Simulation summary

low-density a-InGaZnO4 (ρ = 4.75 g/cm³), Zn atom (bonded to 5 O; to 4 O without the defect; 3.53 Å from the defect) at an O vacancy holding one H (charge +1; as H on metal; the missing O was bonded to 2 Ga and 1 Zn; nearest metals Zn at 2.0 Å, Ga at 2.5 Å, Ga at 3.3 Å, In at 3.6 Å and In at 3.7 Å) by LAK on r2SCAN geometries (remark: such values missed their lab check; a learned potential made the glass; includes a lasting rearrangement of the glass) → ⁶⁷Zn quadrupole coupling constant (C_Q) 18.7 MHz